When a C atom (in CH3Zn; bonded to 3 H and Zn) of reacted ZnMe2 (split into CH3Zn (on Ru) and CH3 (on Ru)) on Ru(0001) with one hcp-bound O atom per four top-layer Ru atoms (2×2 periodicity) (adsorption density 0.99 nm⁻²) is calculated with PBEsol ΔSCF on r2SCAN+rVV10 geometries (remark: not checked against measurements; other products may be lower), the ΔBE C 1s + φ (ref. C bonded to 3 H and Zn in gaseous ZnMe2, φ of the adsorbate-free surface) is -1.41 eV.
We ran DFT (r2SCAN) on an O atom (bonded to 3 Ga; 3.32 Å from the defect) at an O vacancy (charge 0; the missing O was bonded to 1 In and 3 Ga; nearest metals Ga at 1.6 Å, Ga at 1.7 Å, Ga at 2.3 Å, In at 2.7 Å and Ga at 3.2 Å) in In-Ga-O in the amorphous phase (In:Ga at. ratio 1:2) (remark: not checked against measurements; a learned potential made the glass; with the core hole its sign may differ) and found that its initial-state contribution to the O 1s binding energy shift from the average over O atoms in the defect-free film is 0.04 eV and its initial-state O 1s core-level shift (CLS) from the same atom's binding energy in the pristine structure is -0.18 eV.
When an O atom (bonded to 2 In and 2 Zn at 1.96 to 2.18 Å) in In-Zn-O in the amorphous phase (In:Zn at. ratio 1:1) (no defects, quench #6) is calculated with LAK on r2SCAN geometries (remark: such values missed their lab check; a learned potential made the glass), the ¹⁷O quadrupolar coupling constant C_Q is 1.89 MHz.
When the reaction AlCH3(g) + H* → AlH(CH3)* (insertion in a surface bond) at a surface Ga atom on H-covered GaN(0001) (H on three top atoms in four, 1.05 nm² cell) is calculated with rev-vdW-DF2//r2SCAN+rVV10 (remark: not checked against measurements), the adsorption energy prior to reaction, negative for binding is -2.63 eV and the energy change on going from the separated reactants to the product is -2.12 eV.
When a neutral S atom on As's site in unpassivated clean InAs(110) surface (slab model with a 1.57 nm² lateral cell) is calculated with HSE06-D3(BJ)//r2SCAN+rVV10 (remark: r2SCAN+rVV10 missed its lab check; its electronic state is in doubt; may include the trapping of the dopant's carrier), the E_seg (layer 6 → top layer), negative if favorable is -0.75 eV, the E_seg (layer 6 → layer 2), negative if favorable is -0.28 eV, the segregation energy from the 6th to the 3rd atomic layer, negative if favorable is -0.02 eV and the E_seg, 6th → 4th layer (negative if favorable) is -0.03 eV.
When the gas-phase oxidative addition RhCl(CO) + Cl2 → RhCl3(CO) is calculated with ωB97X-D3(BJ) (remark: spin-contaminated), the activation entropy on the singlet pathway, T = 298 K, p = 1 bar, separated-reactant reference is -131.8 J/(mol K) and the change in zero-point energy from the separated reactants to the singlet-path transition state is 2.1 kJ mol⁻¹.
We ran hybrid DFT (HSE06) on a defect pair of a Mg vacancy and a substitutional Na impurity at the Mg site in magnesium oxide (space group Fm-3m) (charge 0, spin 3/2, about Cs symmetry, nucleus: O with 5 Mg at 2.13 to 2.22 Å, 2.9 Å from the atom with the most spin) and found that its isotropic hyperfine parameter a for ¹⁷O is -15.1 MHz, its ¹⁷O dipolar hyperfine coupling T (A∥ = a_iso + 2T) is -37.9 MHz, its ¹⁷O NQCC is -14.3 MHz, its electric field gradient asymmetry parameter is 0.01, its spin-up minus spin-down electron count in the atom's Voronoi cell is 0.767 electrons and its atomic s spin population ρ_s (PAW sphere) is 0.011 electrons.
We ran DFT (LDA) on a perovskite (CaTiO3)_8 cell with Gd occupying 2 of the Ca positions and 1 more left vacant (most stable configuration found, fully relaxed, Pm symmetry, pseudocubic a ≤ b ≤ c, clamped single-domain values at 0 K) (remark: the same calculation in r2SCAN+rVV10 missed its lab check; the perovskite cell's tilts and polarity may come from its cation order; the cell is polar, so this may be a frozen ferroelectric's response; r2SCAN+rVV10 overestimates undoped CaTiO3's permittivity) and found that its avg. static dielectric constant κ is 81.6, its total (electronic + ionic) dielectric constant along a is 84.5, its static permittivity ε_b is 95.4 and its c-axis static dielectric constant is 64.9.
We ran r2SCAN+rVV10 on (Y, P) co-doped monoclinic HfO2 (P21/c) with 6.25% Y and 6.25% P on the cation sites (relaxed lattice parameters and positions (zero stress), one Hf28Y2P2O64 SQS, no configurational averaging) and found that its tr(ε^S)/3 (static, relative) is 17.0, its minimum principal static dielectric constant (clamped, constant strain) is 14.3, its intermediate principal component of the static permittivity tensor (clamped) is 16.6 and its largest eigenvalue of the static dielectric tensor at fixed strain is 20.1.
We ran DD-r2SCAN on a substitutional Mo impurity at the Sn site in rutile tin dioxide (space group P42/mnm) (total spin moment of 0 μB in the +2 charge state and 1 μB in the +1 charge state) (remark: such values missed their lab check) and found that its FWHM at 0 K of the luminescence from electron capture by a centre of charge +2 is 0.52 eV and its FWHM at 0 K of the luminescence from hole capture by a centre of charge +1 is 0.50 eV.
We ran r2SCAN+rVV10 on a surface Cu atom (bonded to 9 Cu, and to W of the adsorbate; 0.1 Å above the adsorbate-free surface's top heavy atom; one of 3 alike) beside the adsorbed product of the step WCl4* → WCl3* + Cl* (earlier: WCl5 dissociates at its bond to Cl) on bare Cu(111) surface (adsorption density 1.14 nm⁻²) (remark: the product may have lower forms) and found that its shortest Cu-Cu bond distance is 2.47 Å, its Cu-Cu bond length (max) is 2.58 Å and its Cu(surface)-W(adsorbate) bond distance is 2.98 Å.
When intermetallic Pd3Be (space group Cmcm) is calculated with r2SCAN with spin–orbit coupling (remark: not checked against measurements), the combined area of the spin-up and spin-down Fermi surfaces is 25.3 Å⁻², the average carrier speed at the Fermi level is 6.89 ×10⁵ m/s and the electronic density of states at the Fermi energy, N(E_F) is 0.309 states/(eV atom).
We ran DFT (r2SCAN) on P on Ge's site next to Sn on Ge's site in diamond-cubic Ge (space group Fd-3m) (at the measured lattice, charge +1, C3v symmetry, atom: the defect's P, with 3 Ge and 1 Sn as neighbours) and found that its Einstein wavenumber ν̃_E in the stiffest direction with the remaining atoms held fixed is 317 cm⁻¹, its second-highest vibrational wavenumber from the single-atom partial Hessian (all other atoms frozen) is 310 cm⁻¹ and its lowest vibrational wavenumber from the single-atom partial Hessian (all other atoms frozen) is 310 cm⁻¹.
When Sn at the Ru(0001)/N-terminated WC-type TaN(0001) coincidence interface (substitution at the most compressed Ru site, coverage one solute per 1.01 nm², 16 and 13 surface cells matched, relative rotation 13.9°, TaN strained 2.2% and 2.2%) is calculated with DFT (r2SCAN) (remark: not checked against measurements; an idealized interface, with no sites tried inside the TaN), the energy change on moving the solute from a substitutional site in bulk Ru to the segregation site is -0.14 eV.
We ran DD-PBE0 on HSE06 geometries on a defect pair of an O self-interstitial and a substitutional La impurity at the Al site in alpha-alumina (space group R-3c) (charge +2, spin 1, about C1 symmetry, nucleus: La with 11 O at 2.11 to 3.06 Å, part of the defect, 4.18 Å from the atom with the most spin) (remark: the isotropic part lacks core polarization) and found that its isotropic HFCC for lanthanum-139 is 13.5 MHz and its anisotropic HF constant b of ¹³⁹La (defined by A∥ = a + 2b) is 15.5 MHz.
When the gas-phase dissociative electron attachment e⁻ + YCl2(OSiMe3) → YCl2⁻ + OSiMe3 is calculated with ωB97M-V//ωB97X-D3(BJ) (remark: not checked against measurements), the reaction threshold energy from thermochemistry at 0 K is 4.25 eV.
We ran a collision-limit estimate on ωB97M-V//PBE0-D3(BJ) on the gas-phase reaction AlMeCl2(thf) → AlMeCl2 + THF (thf: tetrahydrofuran) (remark: not checked against measurements) and found that its upper-bound log10 k(p→∞) at 200 °C, with k in s⁻¹ is 4.6, its upper-bound log10 k(p→∞) at 300 °C, with k in s⁻¹ is 7.1 and its upper-bound log10 k(p→∞) at 400 °C, with k in s⁻¹ is 8.9.
We ran harmonic transition-state theory on RPBE//rev-vdW-DF2 on SiH4* → SiH3* + H* on NiSi(111) (Ni/Si-terminated) with 1.9 nm⁻² of preadsorbed N,N'-dimethylacetamidinate (1.54 nm² cell, Me-amd: N,N'-dimethylacetamidinate) (remark: the search may have missed a lower arrangement of the layer) and found that its log10 of the reactive uptake coefficient at 300 °C, excluding site blocking by the layer is -8.2.
When Lu on Hf's site in monoclinic HfO2 (space group P21/c) (charge 0, spin 1/2, about C1 symmetry, nucleus: O with 2 Hf at 2.11 to 2.21 Å and 1 Lu at 2.25 Å, with the most spin) is calculated with hybrid DFT (HSE06) (remark: a lower, rearranged state exists), the isotropic hyperfine parameter a for ¹⁷O is -43.7 MHz, the ¹⁷O dipolar hyperfine coupling T (A∥ = a_iso + 2T) is -119 MHz, the ¹⁷O NQCC is -14.2 MHz, the electric field gradient asymmetry parameter is 0.09, the spin-up minus spin-down electron count in the atom's Voronoi cell is 0.802 electrons and the atomic s spin population ρ_s (PAW sphere) is 0.011 electrons.
We ran a mean-field microkinetic model on optB88-vdW//rev-vdW-DF2 (worse than guessing on published processes) on the thermal ALD process for IrAl with IrF6 as the first precursor and Al(CH3)3 as the second reactant on Al- and Ir-co-terminated IrAl(110) (doses: 10 Pa for 2 s then 100 Pa for 10 s, with 5 s purges) (remark: this model missed its lab check; saturation is unsure, as dense layers rebuild the surface; no growth of IrAl, with solid C favoured; that may be false, as this functional puts deposition too far uphill; the amount may depend on the film's assumed reach; the outcome rests on a by-product's vapour pressure, which is very unsure; the cycles swing, perhaps falsely, and their mean is taken) and found that its net Al atom uptake per ALD cycle at 400 °C is 0.21 atoms/nm² and its net Ir atom uptake per ALD cycle at 400 °C is 0.069 atoms/nm².
We ran ωB97X-D3(BJ) on the transition state of the gas-phase protolysis Al(CH3CH(CH3)O)(CH3)I + HI → Al(CH3CH(CH3)O)I2 + CH4 (on the singlet potential energy surface) and found that its imaginary frequency magnitude is 788 cm⁻¹, its length of the additional Al-H bond between the two reactants is 1.92 Å, its Mayer bond order for the additional inter-reactant Al-H bond is 0.14 and its sum of Hirshfeld charges on the atoms of the first reactant is -0.08 e.
When an O atom (bonded to 1 In and 2 Ga; to 2 In and 2 Ga without the defect; 3.29 Å from the defect) at an O vacancy holding one H (charge -1; as H on metal; the missing O was bonded to 3 In and 1 Zn; nearest metals In at 1.9 Å, Zn at 2.2 Å, In at 2.3 Å, In at 2.5 Å and Ga at 3.2 Å) in amorphous phase of In-Ga-Zn-O with 4:1:1 cation stoichiometry is calculated with HSE06 on r2SCAN geometries (remark: such values missed their lab check; a learned potential made the glass; it may ionize in a larger cell; metals trap two of the electrons, and in HSE06 such forms are almost never as stable as charge +1), the ¹⁷O quadrupolar coupling constant C_Q is 5.32 MHz.
We ran hybrid DFT (HSE06) on a defect pair of the K interstitial and a substitutional C impurity at the Si site in α-quartz silica (space group P3221) (charge 0, spin 1/2, about C1 symmetry, nucleus: Si with 4 O at 1.60 to 1.64 Å, 2.67 Å from the atom with the most spin) and found that its spin-up minus spin-down electron count in the atom's Voronoi cell is 0.004 electrons, its atomic s spin population ρ_s (PAW sphere) is 0.001 electrons, its l = 1 component of the spin population in the atom's PAW sphere is 0.002 electrons and its d-projected spin magnetization within the atom's PAW sphere is 0.001 electrons.
When V_O–H complex near the a-Al2O3/a-SiO2 interface (a-SiO2 side of interface 1, d = 0.5 Å) is calculated with HISS (remark: one site in one model; a metastable level in HSE06; the defect moves or rebonds away from this site; includes a wider rearrangement of the stack; an unsure charge correction; the same calculation in HSE06 missed its lab check), the +1/0 CTL referenced to the VBM of amorphous Al2O3 is 5.43 eV.
When the surface step Ti(CH3)Cl3* → TiCl3* + CH3* on Si-terminated C54-TiSi2(111) with a preadsorbed H coverage of 17.6 nm⁻² (slab area 1.36 × 10⁻¹⁴ cm² per cell) is calculated with harmonic transition-state theory on r2SCAN+rVV10//rev-vdW-DF2 (remark: the same calculation in rev-vdW-DF2 missed its lab check on clean surfaces' barriers; the layer has a lower arrangement that the search missed; the barrier may be far too high, as the path may not begin at the reactant's lowest pose; the surface itself rearranges; the layer rearranges into a higher form than its reference, and a lower one may exist; the search may have missed a lower arrangement of the layer; may include a further rebuilding of the surface; only an estimate, as no saddle converged; may be too fast, as any rise to the separated fragments isn't counted), the log10 of the reactive uptake coefficient at 300 °C, excluding site blocking by the layer is -7.0.
When a defect pair of the H interstitial and a substitutional B impurity at the C site in 3C-silicon carbide (space group F-43m) (3C polytype, charge +1, spin 1/2, about C2v symmetry, nucleus: B with 1 H at 1.18 Å and 4 Si at 2.01 to 2.03 Å, part of the defect and with the most spin) is calculated with r2SCAN on HSE06 geometries (remark: probably depends on the cell's size; in a test radical the isotropic part was over 25% off the all-electron value), the isotropic ¹¹B hyperfine coupling constant is 21.1 MHz and the dipolar hyperfine coupling T of ¹¹B (A∥ = a_iso + 2T) is 14.8 MHz.
When gaseous MnI(CO)3 (name: tricarbonyliodomanganese) is calculated with binary-encounter-Bethe (BEB) theory on G0W0 levels//ωB97X-D3(BJ) (remark: not checked against measurements; a ground state's spin is unsure), the maximum total ionisation cross section by electron impact is 17.1 Å² and the electron impact energy at maximum σ_ion is 87 eV.
When a regular As-As bond near the interface of Al2O3 on As-terminated In0.5Ga0.5As(001) (1.2 Å into the In0.5Ga0.5As from interface 1, the upper As-terminated (001) face of In0.5Ga0.5As against Al2O3, total charge 0, reaction: among the atoms of As-As + NH3, a step that breaks As-Al, O-Al and N-H and forms As-H) is calculated with RPBE (remark: one path at one site in one model; a more direct path may be much lower; the reactants have a lower arrangement; not checked against measurements), the activation barrier in the forward direction is 1.17 eV.
When an O atom (neighbours Zn at 1.89 Å (which has 3 O), Zn at 1.89 Å (4 O), In at 2.00 Å (5 O); 2.52 Å from the defect) at an O vacancy holding one H (charge -1; as H on metal; the missing O was bonded to 2 In and 2 Zn; nearest metals Zn at 1.7 Å, In at 1.8 Å, Zn at 2.0 Å, In at 2.4 Å and In at 3.5 Å) in amorphous phase of In-Ga-Zn-O with 2:1:3 cation stoichiometry is calculated with HSE06 ΔSCF on r2SCAN geometries (remark: not checked against measurements; a learned potential made the glass; it may ionize in a larger cell; metals trap two of the electrons, and in HSE06 such forms are almost never as stable as charge +1; without the cell's charged background, about 0.2 eV higher per unit of positive charge), the O 1s BE shift vs. mean O BE of the defect-free film is -0.57 eV.
We ran LC-ωPBE-D3(BJ)/SMD//B3LYP-D4 on the aqueous cleavage of the Y-O bond of YCl2(H2O)-OY(OH)2(H2O) (a cluster model of Y2O3) by HF (3 further explicit waters, etchant at 1 mol/L, a path on which the metal first binds the new group) (remark: this method missed its lab check; another path, with a much lower barrier, may be taken instead; the metal has fewer neighbors than in many solids, so may react far more easily than its film; the metal may hold too few waters; ωB97M-V's barriers on metals are below measured ones; forms with a further bridge, which can be much lower, were left out) and found that its effective activation Gibbs energy at 25 °C (maximum rise above the lowest preceding minimum, reactants included) is 49.8 kJ mol⁻¹ and its common logarithm of the transition-state theory (TST) rate per bond per second in 1 molar etchant at 25 °C is 4.1.
We ran rev-vdW-DF2 on the reaction CH3CH2OH* → CH2CH2OH* + H* on Ir(111) precovered with 1.9 hfac per nm² (1.61 nm² cell, hfac: hexafluoroacetylacetonate) (remark: this method missed its lab check on clean surfaces' barriers; the clean surface's cell may differ in width) and found that its E_TS(covered) − E_TS(clean), both relative to the gas phase is -0.25 eV.
When the gas-phase conversion of Ti(CH3)Cl3 to Ti(CH3O)(CH3)Cl2 via protonolysis by CH3OH with release of HCl is calculated with ωB97X-D3(BJ), the first reactant's reacting Ti–Cl bond length is 2.17 Å, the Mayer bond order of the reacting Ti-Cl bond in the first reactant is 1.15, the net charge on the Ti atom in reactant 1 by Hirshfeld partitioning is 0.45 e, the internuclear distance of the reacting H–O bond in the second reactant is 0.96 Å and the Mayer bond order in reactant 2 of the H–O bond involved in the reaction is 0.98.